| compound | symmetry | case | functional | remark | result |
|---|---|---|---|---|---|
| hydroxylated monoclinic HfO2(-111), with 2.3 terminal OH and 2.3 bridging OH per nm² | - | band of the Al-O stretch of O bonded to Al and two Hf (mixed with the skeletal bend at Hf bonded to six O; one mode per cell) at the reacting site after the step O-H* + AlEt3 → O-AlEt2* + C2H6, 1.3 nm² cell | rev-vdW-DF2 | such values missed their lab check in r2SCAN+rVV10; the product may have lower forms | harmonic normal-mode frequency 726 cm⁻¹ |
| reaction MoO2Cl2(g) + 10 SiH2Cl2(g) → MoSi2(s) + 5 SiHCl3(g) + SiCl2(g) + 2 SiO(g) + 5 H2(g) + 5 HCl(g) | - | - | CCSD(T) with measured sublimation enthalpies and rev-vdW-DF2's formation energy of the solid | - | ΔH<sub>r</sub> at 298 K 3.56 eV |
| bare zinc-blende ZnS(110) | - | C atom (bonded to 3 H and Si; one of 3 alike) of intact adsorbed SiMe3(NMe2), surface coverage 0.82 nm⁻² | PBEsol ΔSCF on r2SCAN+rVV10 geometries | its lab check passed, but had no case like this | C 1s BE (vs. E<sub>vac</sub> of the adsorbate-free surface, one-point calibration to experiment) 289.78 eV |
| 3C-SiC | F-43m | B<sub>C</sub>–P<sub>Si</sub> pair, 3C polytype, charge +1, spin 1/2, about Cs symmetry, nucleus: Si with 3 C at 1.89 Å and 1 B at 1.95 Å, 1.95 Å from the atom with the most spin | hybrid DFT (HSE06) | probably depends on the cell's size; the isotropic part lacks core polarization | ²⁹Si principal hyperfine coupling constant (smallest in magnitude) 19.4 MHz; middle principal silicon-29 HFC value by magnitude 19.4 MHz; ²⁹Si A-tensor eigenvalue of greatest magnitude 21.0 MHz |
| Si₂=S• centre in place of the Si₂=N• dangling bond near the interface of Si<sub>3</sub>N<sub>4</sub> on the polar faces of GaN | - | Si<sub>3</sub>N<sub>4</sub>/GaN interface #1 (Ga-polar, (0001)), 2.7 Å on the amorphous Si<sub>3</sub>N<sub>4</sub> side | DFT (r2SCAN) | one site in one model; a metastable level in HSE06; the glass itself may hold the carrier; the same calculation in HSE06 missed its lab check | (+2/+1) charge transition level above the VBM of GaN 0.76 eV |
| Hf<sub>0.25</sub>Zr<sub>0.75</sub>O<sub>2</sub> (polar orthorhombic Pca2₁) doped with Mg on 3.12% of the cation sublattice and charge-balanced by vacancies on 1.56% of O sites | - | zero stress, single Zr<sub>24</sub>Hf<sub>7</sub>MgO<sub>63</sub> SQS, single domain, axis 1 ∥ long axis, axis 3 ∥ P (fluorite reference) | DFT (PBEsol) | not checked against measurements | C<sub>11</sub> 352 GPa; C<sub>22</sub> 368 GPa; C<sub>33</sub> 368 GPa; C<sub>23</sub> 125 GPa; C<sub>13</sub> 110 GPa; C<sub>12</sub> 140 GPa |
| tetragonal GeO<sub>2</sub> | - | N<sub>O</sub>, M<sub>tot</sub> = 1 μ_B at q = 0, M<sub>tot</sub> = 0 μ_B at q = -1 | DFT (r2SCAN) | - | mass-weighted atomic displacement between the relaxed 0 and -1 charge states 1.66 amu^½ Å; max. atomic displacement, 0/-1 0.13 Å |
| Ti | P6<sub>3</sub>/mmc | free-standing 1.39 nm thick (0001) film, number of atomic layers: 6, T: 300 K, transport axis: [1-100] | PBEsol on rescaled r2SCAN geometries | not checked against measurements; functionals differ widely on its moments | ballistic conductance per unit width G/W 15.4 G₀/nm; area-normalized ballistic conductance 0.870 ×10¹⁵ S/m²; ballistic conductance per unit area normalised by its bulk value 1.38; conductivity normalised by its bulk value at the same constant τ 1.10; percentage of ballistic conductance carried by majority-spin electrons 51 % |
| β-Ga<sub>2</sub>O<sub>3</sub> | C2/m | Fe<sub>Ga</sub>–Mg<sub>Ga</sub> pair, charge 0, spin 2, on the Ga site with 6 O at a mean 2.00 Å and the Ga site with 6 O at a mean 2.00 Å, about C1 symmetry, nucleus: Mg with 6 O at 1.99 to 2.16 Å, part of the defect, 3.05 Å from the atom with the most spin | PBEsol on HSE06 geometries | the isotropic part lacks core polarization | ²⁵Mg Fermi contact term a<sub>iso</sub> -0.71 MHz; b(²⁵Mg) = (A∥ − a)/2 -0.22 MHz |
| ordered Ga<sub>0.25</sub>Al<sub>0.75</sub>P | P-43m | Ba<sub>Ga</sub>, ordered alloy | r2SCAN with HSE06 band edges | this method missed its lab check | max. stable charge state q 1 e; lowest stable charge state -1 e |
| (001)-oriented anatase TiO<sub>2</sub> after surface hydroxylation (4.7 × 10¹⁴ terminal OH groups/cm²) | - | C atom (bonded to 3 H and C) of intact adsorbed Si(nPr)Cl3, surface coverage 0.78 nm⁻² | r2SCAN ΔSCF on r2SCAN+rVV10 geometries | not checked against measurements; the real surface's full reconstruction is left out | core-level C 1s binding-energy shift (relative to C bonded to 3 H and C in gaseous Si(nPr)Cl3) -1.00 eV; initial-state part of the C 1s shift (relative to C bonded to 3 H and C in gaseous Si(nPr)Cl3) -0.03 eV; final-state (screening) part of the C 1s shift (relative to C bonded to 3 H and C in gaseous Si(nPr)Cl3) -0.97 eV |
| surface-hydroxylated m-ZrO<sub>2</sub>(001) (7.5 OH_br/nm²) | - | Hf atom (in C6H18HfN3; bonded to 3 N, and to 3 O of the surface) of the adsorbed product of the step O-H* + Hf(NMe2)4 → O-Hf(NMe2)3* + HNMe2, surface coverage 0.93 nm⁻² | PBEsol ΔSCF on r2SCAN+rVV10 geometries | its lab check passed, but had no case like this; its calibration, in a metal, may not carry over; the product may have lower forms; less sure for a transition metal in a compound | Hf 4f7/2 BE (vs. E<sub>vac</sub> of the adsorbate-free surface, one-point calibration to experiment) 20.08 eV |
| amorphous In-Ga-Zn oxide (In:Ga:Zn = 1:4:1) | - | O atom (bonded to 3 Ga; 2.84 Å from the defect) at interstitial H (charge -1; as H on metal; nearest metals Ga at 1.6 Å, Zn at 2.4 Å, Ga at 2.8 Å, Zn at 2.9 Å and Ga at 3.0 Å) | DFT (r2SCAN) | such values missed their lab check; a learned potential made the glass; usually not the lowest form at this charge; the sign means little, as η is near 1 | C_Q(¹⁷O) 3.87 MHz; η (EFG) 0.95 |
| In-Ga-Zn oxide (amorphous, 5:1:6 metal atomic ratio) | - | In atom (bonded to 6 O at 2.08 to 2.35 Å), quenched sample no. 7, free of defects | HSE06 on r2SCAN geometries | such values missed their lab check, which had only other elements; a learned potential made the glass | indium-115 quadrupolar coupling C_Q -211 MHz |
| Co | P6<sub>3</sub>/mmc | uniaxial strain ⊥ (11-20), zero transverse strain | RPBE | - | Cauchy stress at 1.2% tensile strain 3.71 GPa; Cauchy stress at 3% tensile strain 8.37 GPa; Cauchy stress at 6% tensile strain 14.2 GPa; Cauchy stress at 9% tensile strain 17.4 GPa |
| A-type La<sub>2</sub>O<sub>3</sub> | - | N<sub>O</sub>–V<sub>O</sub> pair, charge 0, spin 1/2, on the O site with 6 La at a mean 2.73 Å and the O site with 4 La at a mean 2.39 Å, about Cs symmetry, nucleus: La with 6 O at 2.30 to 2.74 Å, 5.66 Å from the atom with the most spin | DD-PBE0 on HSE06 geometries | the isotropic part lacks core polarization | ¹³⁹La isotropic hyperfine coupling constant 106 MHz; ¹³⁹La dipolar hyperfine term A<sub>dip</sub> (A∥ = A<sub>iso</sub> + 2A_dip) 18.8 MHz |
| Ta<sub>4</sub>N<sub>5</sub> | I4/m | Rh<sub>N</sub>, most favorable crystallographically distinct site, rich conditions limited only by the pure elements or spontaneous vacancies, no other intermetallics or compounds included | DFT (r2SCAN) | not checked against measurements | Rh impurity formation energy in the Ta-rich limit, referenced to bulk Rh 1.03 eV; Rh impurity formation energy in the N-rich limit, referenced to bulk Rh 2.60 eV |
| ordered Hf<sub>0.5</sub>Zr<sub>0.5</sub>O<sub>2</sub> | Pc | Al<sub>Hf</sub>–N<sub>O</sub> pair, polar orthorhombic phase, Hf and Zr in alternate (001) planes, charge +3, spin 1/2, on the O site with 2 Hf and 1 Zr at a mean 2.11 Å, about C1 symmetry, nucleus: Hf with 7 O at 2.08 to 2.28 Å, 3.03 Å from the atom with the most spin | hybrid DFT (HSE06) | the isotropic part lacks core polarization | A<sub>iso</sub>(¹⁷⁷Hf) 4.13 MHz; ¹⁷⁷Hf dipolar HFC A<sub>dip</sub> (A∥ = A<sub>iso</sub> + 2A_dip) 0.68 MHz |
| SiH<sub>2</sub>I adsorbed on Si-terminated NiSi<sub>2</sub>(111) precovered with 7.8 Cl per nm² | - | 1.15 nm² surface supercell | rev-vdW-DF2 | the surface itself rearranges | sum of net atomic Bader charges over the adsorbate 0.15 e; adsorption-induced work function shift Δφ -0.06 eV; top harmonic vibrational frequency of the adsorbed species 2227 cm⁻¹ |
| amorphous SiO<sub>2</sub> bearing 2.1 trimethylsiloxy groups and 2.1 OH groups per nm² | - | etch step (*O)3Si(OSi(CH3)3) + H2O(g) → (*O)2Si(OH)(OSi(CH3)3) + *OH (H2O breaking the Si-O back bond), four-coordinate Si site, Si-O = 1.59/1.61/1.65/1.65 Å in the initial state, 1.65 Å bond dissociates, 1.45 nm² periodic cell | HSE06-D3(BJ)//r2SCAN+rVV10 with a ωB97M-V cluster correction | r2SCAN+rVV10 missed its lab check on barriers; one patch of a glass that a learned potential made; one site of one small amorphous model | activation energy from the adsorbed state 1.23 eV; E(TS) − E(separated reactants) 0.91 eV; ΔE‡_rev 1.92 eV |
| Cu(110) surface, no adsorbates or surface termination groups | - | reaction NH3 → NH2* + H* (dissociative adsorption), surface cell area 1.08 nm² | RPBE//r2SCAN+rVV10 | r2SCAN+rVV10 missed its lab check on barriers | activation energy from the adsorbed state 1.57 eV; apparent activation energy (TS relative to the separated reactants) 1.15 eV; backward reaction barrier 1.04 eV |
| aqueous SiH<sub>2</sub>(GeH<sub>3</sub>)-GeH<sub>3</sub> + HF reaction (Si–Ge cleavage, SiGe cluster model) | - | plus 4 explicit H2O, etchant conc. 1 M, proceeding associatively | ωB97M-V/SMD//B3LYP-D4 | this method missed its lab check; a structure keeps a stray imaginary mode; ωB97M-V's barriers for Ge and SiGe are far above those from measured etch rates | gas-phase electronic energy component of the Gibbs free energy of activation at 25 °C 72.4 kJ mol⁻¹; continuum solvation contribution to the Gibbs energy of activation at 25 °C -39.2 kJ mol⁻¹; ZPE correction to the activation free energy at 25 °C 6.5 kJ mol⁻¹; thermal enthalpy correction to ΔG‡ (excluding ZPE) at 25 °C 1.2 kJ mol⁻¹; entropic barrier −TΔS‡ at 25 °C 51.6 kJ mol⁻¹ |
| Al(111) surface, no adsorbates or surface termination groups | - | reaction Cl* + H* → HCl (ligand's removal by adsorbed hydrogen; following HCl → Cl* + H*), surface cell area 1.10 nm² | RPBE//r2SCAN+rVV10 | not checked against measurements | activation energy 1.09 eV; barrier for the back reaction of the adsorbed products 0.37 eV |
| isolated Ag atom dissolved interstitially in a-C:H (H atomic fraction 36%) | - | q = +1, ensemble mean over amorphous models, lowest-energy site in each | DFT (r2SCAN) | the glass is a bond-switching model | net Bader charge of Ag 0.52 e; total magnetic moment 0.0 Bohr magnetons |
| complex of one oxygen vacancy and 2 hydrogen atoms near the a-Al<sub>2</sub>O<sub>3</sub>/a-SiO<sub>2</sub> interface | - | 2.6 Å into the a-Al<sub>2</sub>O<sub>3</sub> from interface 1 | hybrid DFT (HSE06) | one site in one model; the passivant doesn't stay bonded at the defect; not checked against measurements | −ΔE for the capture of 2 free H atoms, with q = +1 before and after capture 3.86 eV |
| the reaction Al(CH3CH(CH2)CH3)(dmap)* → Al(dmap)* + CH3CH(CH2)CH3* on Al/Cu-terminated θ-CuAl2(101) | - | dmap: 1-dimethylamino-2-propoxide | harmonic transition-state theory on r2SCAN+rVV10//rev-vdW-DF2 | the same calculation in rev-vdW-DF2 missed its lab check on barriers | lg(k<sub>fwd</sub>/s⁻¹) at 200 °C 2.1; lg(k<sub>fwd</sub>/s⁻¹) at 300 °C 4.0; lg(k<sub>fwd</sub>/s⁻¹) at 400 °C 5.3; log10 of the reverse reaction rate per site in s⁻¹ at unit coverages and 300 °C 4.0 |
| bare Ge(100) p(2×2) surface with tilted dimers | - | C atom (bonded to 3 H and Si; one of 3 alike) of intact adsorbed SiHMe3, surface coverage 0.78 nm⁻² | PBEsol ΔSCF on r2SCAN+rVV10 geometries | not checked against measurements | core-level C 1s binding-energy shift (relative to C bonded to 3 H and Si in gaseous SiHMe3) -0.84 eV |
| the reaction N2H4* → 2 NH2* on Ru(10-15) precovered with 2.2 tmm per nm² | - | 1.35 nm² cell, tmm: trimethylenemethane | RPBE//rev-vdW-DF2 | the layer has a lower arrangement that the search missed; counts from the reactant's rearranged layer; the search may have missed a lower arrangement of the layer | reverse activation energy relative to the separately adsorbed products 3.49 eV; ΔΔE_TS (covered − clean, each vs. gas phase) 0.43 eV |
| gaseous Cr(tBu-amd)2(C5H7N2) (C5H7N2 has SMILES Cc1cc(C)[n-]n1) | - | from the crystal with space group P21/c, 4 formula units per primitive cell | rev-vdW-DF2 | - | electric dipole moment 0.68 D; ⟨Cr–N⟩ 2.038 Å |
| MoF<sub>6</sub>(ads) → MoF<sub>5</sub>(ads) + F(ads) on Mo<sub>3</sub>Si(110) (Si termination, Cl precoverage 7.4 nm⁻²) | - | 1.35 nm² surface supercell | RPBE//rev-vdW-DF2 | the layer rearranges into a higher form than its reference, and a lower one may exist; any barrier to entering the layer is left out; the top lies below the separated reactants or products | transition-state energy referenced to the vapour-phase reactant 0.44 eV |
| rock salt Zn0.67Mg0.33O with Ca on 4.17% of the cation sites | - | stress-free, one quasi-random Zn30Mg16Ca2O48 cell | r2SCAN+rVV10 | - | average Bader charge of Zn 1.32 e; average Bader charge of Mg 1.75 e; average Bader charge of Ca 1.50 e; average Bader charge of O -1.47 e |
| amorphous InGaO_x (In/Ga = 1/1) | - | In atom (bonded to 5 O; to 6 O without the defect; 3.82 Å from the defect) at an O vacancy holding one H (charge +1; as H on metal; the missing O was bonded to 3 In and 1 Ga; nearest metals In at 2.0 Å, In at 2.1 Å, Ga at 2.4 Å, In at 2.6 Å and In at 3.8 Å) | HSE06 on r2SCAN geometries | such values missed their lab check, which had only other elements; a learned potential made the glass | indium-115 quadrupolar coupling C_Q 369 MHz |